Crystal	Symmetry	Method	Result
CuRhTeSe$_{3}$	No. 6	r²SCAN	density 7.09 g/cm3; signed distance to the hull of all other phases (positive above) 36 meV atom⁻¹; crystal binding energy relative to isolated atoms 3.49 eV atom⁻¹; density of states at the Fermi energy 0.27 per eV per atom
Tl2VO3	I4mm	r2SCAN+rVV10	volume per atom 17 Å3/atom
TaGe$_{2}$ (tantalum digermanide)	No. 180	r²SCAN	modulus of rigidity 116.5 GPa; elastic modulus (E) 282 GPa
LiTbPd$_{6}$	No. 225	r²SCAN	volume per atom 16 Å3/atom
ε-niobium nitride	No. 194	PBE	net spin moment 0.0 Bohr magnetons per atom
LiPbInO4	Imma	HSE06	computed band gap 2.6 eV
Ba$_{4}$MgO$_{5}$	No. 129	r²SCAN	volume per atom 19 Å3/atom
CsTl$_{4}$Br$_{5}$	No. 12	r2SCAN+rVV10	density 6.90 g/cm3; signed distance to the hull of all other phases (positive above) 10 meV atom⁻¹; crystal binding energy relative to isolated atoms 2.93 eV atom⁻¹
CaCu2S2	P-3m1	r2SCANh	computed band gap 2.3 eV
CsFe2O4	I-4	r2SCAN+U	volume per atom 19 Å3/atom
Tl$_{2}$Ba$_{2}$Se$_{3}$	No. 166	HSE06	computed minimum direct band gap 2.47 eV
LiNiB	P21/c	r²SCAN	E$_{f}$ -0.4 eV atom⁻¹
DyMg$_{8}$	No. 164	PBE	density 2.74 g/cm3; signed distance to the hull of all other phases (positive above) 22 meV atom⁻¹; density of states at the Fermi energy 0.60 per eV per atom
Al$_{2}$GeAs$_{2}$Te	No. 160	r²SCAN	density 4.56 g/cm3; signed distance to the hull of all other phases (positive above) 131 meV atom⁻¹; crystal binding energy relative to isolated atoms 3.50 eV atom⁻¹
CdSnAs$_{2}$ (cadmium tin arsenide)	No. 33	PBE	net spin moment 0.0 Bohr magnetons per atom
CoGaS$_{2}$Cl	No. 21	r²SCAN	net spin moment 0.0 Bohr magnetons per atom